HSE06 hybrid DFT predicts that Ca4Sn2Se5S [C2] has a computed band gap of 1.74 eV.